Compound & Space group & Method & Result \\
\hline
ZnCuSc$_2$ & P4/mmm, #123 & DFT (r2SCAN) & Sc 3d partial density of states at the Fermi level per eV per Sc atom 0.85; Cu 3d partial density of states at the Fermi level per eV per Cu atom 0.095; Zn 3d partial density of states at the Fermi level per eV per Zn atom 0.016 \\
Al$_2$PtPd$_5$ & Pbam, #55 & DFT (r2SCAN) & Pd 4d electron count per atom (filled states) 9.3; barycentre of the filled part of the Pd 4d band referenced to the Fermi energy -2.91 eV; Pt 5d electron count per atom (filled states) 9.0; barycentre of the filled part of the Pt 5d band referenced to the Fermi energy -3.21 eV; Al 3p electron count per atom (filled states) 1.9; barycentre of the filled part of the Al 3p band referenced to the Fermi energy -4.10 eV \\